Simulation summary

* gaseous LaCl2(OSiMe3), name: dichloro(trimethylsiloxo)lanthanum: ωB97M-V without VV10//ωB97X-D3(BJ) dipole moment 3.88 D
* gaseous Dy(C12H26N5)(C5H5)2 (C12H26N5 has SMILES CC(C)N=C(N=C(N(C)C)N(C)C)[N-]C(C)C), from the crystal with space group P-1, 2 formula units per primitive cell: rev-vdW-DF2 dipole moment 6.23 D, mean Dy-N bond length 2.315 Å, mean Dy-C bond length 2.664 Å
* gaseous RhH(SiH3)2(CO)3: ωB97X-D3(BJ) dipole moment 2.39 D
* gaseous Ru(C2H5)Cl2I(CO)2: ωB97X-D3(BJ) (remark: a species has a lower, rearranged form) dipole moment 5.22 D
* gaseous RuH(SiCl3)(CO)3: ωB97X-D3(BJ) dipole moment 4.09 D
* gaseous Bi(C3H5O)3 (C3H5O has SMILES C=CC[O-]), from the crystal with space group P-1, 8 formula units per primitive cell, an ordered model of a disordered crystal: rev-vdW-DF2 dipole moment 2.84 D, mean Bi-O bond length 2.101 Å
* gaseous La(iPr-fmd)3, name: tris(N,N'-diisopropylformamidinato)lanthanum: ωB97M-V without VV10//ωB97X-D3(BJ) dipole moment 0.01 D
* gaseous RuH(chd)(SH)(CO)2, chd: 1,3-cyclohexadiene: ωB97X-D3(BJ) (remark: a species has a lower, rearranged form) dipole moment 4.06 D
* gaseous Ce2(dme)3(hfac)6, from the crystal with space group P21/c, 2 formula units per primitive cell, an ordered model of a disordered crystal: rev-vdW-DF2 dipole moment 6.79 D, mean Ce-O bond length 2.546 Å
* gaseous Hf(Si(OH)3)(CH3)Cp2: ωB97X-D3(BJ) dipole moment 1.54 D
* gaseous Ti(CH3N(CH3)NH)(CH3)Cl2: ωB97X-D3(BJ) dipole moment 5.27 D
* gaseous Ni(NH2NH)(NO): ωB97X-D3(BJ) (remark: spin-contaminated) dipole moment 3.52 D